Calculated properties

With RPBE-D3//r2SCAN+rVV10, we obtain for SiMe3(NHSiMe3) adsorbed on fluorinated monoclinic HfO2(-111), with 18.3 F per nm² (associative (non-dissociative) adsorption at 0.76 nm⁻²) (remark: not checked against measurements; the surface is metastable, as it has a lower form; a bond of the surface opens) an E_ads (negative for stable adsorption) of -0.66 eV.
Calculations on iPrOH adsorbed on α-cristobalite SiO2(101) with 2.4 OSiMe3 and 2.4 OH per nm² (associative (non-dissociative) adsorption at 0.61 nm⁻²) with ωB97M-V//r2SCAN+rVV10 (remark: not checked against measurements; one of several forms of this termination) yield an E_ads (negative for stable adsorption) of -0.86 eV.
Calculations on Ru(EtCp)2 adsorbed on β-Si3N4(0001) with 6.0 OH and 6.0 NH per nm² (associative (non-dissociative) adsorption at 0.67 nm⁻²) with r2SCAN+rVV10 (remark: not checked against measurements; the surface is metastable, as it has a lower form) yield an E_ads (negative for stable adsorption) of -0.85 eV.
Calculations on atomic F adsorbed on chlorinated α-Al2O3(0001), with 5.1 terminal Cl and 5.1 bridging OH per nm² (coverage of 0.73 nm⁻²) with ωB97M-V//r2SCAN+rVV10 (remark: not checked against measurements; distant slab atoms move, so it may depend on the cell's size; at best metastable, as a reacted form is lower in r2SCAN+rVV10) yield an E_ads (negative for stable adsorption) of -1.75 eV and an adsorption energy relative to ½ F2 of -0.93 eV.
With r2SCAN+rVV10, we obtain for Hf(MeCp)2Me(OMe) adsorbed on Ru(0001), with a quarter layer of O in hcp hollows (2×2) (associative (non-dissociative) adsorption at 0.57 nm⁻²) (remark: not checked against measurements; at best metastable, as a reacted form is lower in r2SCAN+rVV10) an E_ads (negative for stable adsorption) of -1.99 eV.
Calculations on SiH2Cl2 adsorbed on Cl-terminated Si(111), with one Cl on each top Si atom (associative (non-dissociative) adsorption at 0.87 nm⁻²) with ωB97M-V//r2SCAN+rVV10 (remark: not checked against measurements) yield an E_ads (negative for stable adsorption) of -0.28 eV.
With r2SCAN+rVV10//rev-vdW-DF2, we obtain for SiH4 adsorbed on N(CH3)2-precovered Mo(110) with 4.5 N(CH3)2 per nm² (supercell area of 1.12 nm²) (remark: the same calculation in rev-vdW-DF2 missed its lab check on clean surfaces; the layer rearranges into a higher form than its reference, and a lower one may exist; an adsorbed state may be short-lived; it may split as it lands) an adsorption energy (negative values indicate binding) of -1.29 eV and an E_ads − E_ads(clean surface), positive if weaker of 1.50 eV.
With r2SCAN+rVV10//rev-vdW-DF2, we obtain for CH2CHCCH on Al/Ir-terminated IrAl(110) (remark: the same calculation in rev-vdW-DF2 missed its lab check) an adsorption energy (negative values indicate binding) of -3.34 eV and an E_f (vs. CH4(g), H2(g)) of 4.28 eV.
With RPBE//rev-vdW-DF2, we obtain for HCN on Al/Ni-terminated NiAl(110) (remark: the same calculation in rev-vdW-DF2 missed its lab check) an adsorption energy (negative values indicate binding) of -0.42 eV and a formation energy referenced to gas-phase CH4, NH3 and H2 of 2.78 eV.
With optB88-vdW//rev-vdW-DF2, we obtain for SiF(CH3)3 adsorbed on the W(110) surface (remark: the same calculation in rev-vdW-DF2 missed its lab check) an adsorption energy (negative values indicate binding) of -0.64 eV and an E_f (vs. CH4(g), SiH4(g), HF(g), H2(g)) of -1.41 eV.
Calculations on AlMe3-adsorbed Ge(110) slab with one H atom on each top Ge atom (associative (non-dissociative) adsorption at 0.74 nm⁻²) with ωB97M-V//r2SCAN+rVV10 (remark: not checked against measurements; counts from the monomer, though the vapour can be largely dimers) yield an E_ads (negative for stable adsorption) of -0.50 eV.
With rev-vdW-DF2, we obtain for 2-butyne adsorbed on bare Cu(111) (associative (non-dissociative) adsorption at 1.14 nm⁻²) (remark: the same calculation in r2SCAN+rVV10 missed its lab check) an E_ads (negative for stable adsorption) of -1.26 eV.
Calculations on N2H4 adsorbed on the (111) face of iridium with an existing adlayer of 3.1 acac/nm² (1.61 nm² cell, acac: acetylacetonate) with rev-vdW-DF2 (remark: this method missed its lab check on clean surfaces; the layer rearranges into a higher form than its reference, and a lower one may exist; the layer has a lower arrangement that the search missed; the search may have missed a lower arrangement of the layer) yield an adsorption energy (negative values indicate binding) of -1.60 eV.